Calculated properties

We ran r2SCAN+rVV10 on SiH2(NHtBu)2 adsorbed on fluorinated monoclinic HfO2(-111), with 18.3 F per nm² (intact molecule, surface coverage 0.76 nm^-2) (remark: the surface is metastable, as it has a lower form; a bond of the surface opens) and found that its shortest bond from adsorbate H to surface Hf is 2.08 Å, its largest change in Si-H bond length on adsorption is 0.081 Å, its largest change in Si-N bond length on adsorption is -0.037 Å and its largest change in C-N bond length on adsorption is 0.020 Å.